- 4H-SiC, carbon monovacancy neighboring a sulfur dopant on a carbon site, on a hexagonal C lattice site and a quasi-cubic C lattice site, respectively, total spin moment 0 μB in the +2 charge state and 1 μB in the +1 charge state: HISS mass-weighted displacement ΔQ between the charge states (+2/+1) 3.06 amu^½ Å, largest displacement of an atom between the charge states (+2/+1) 0.43 Å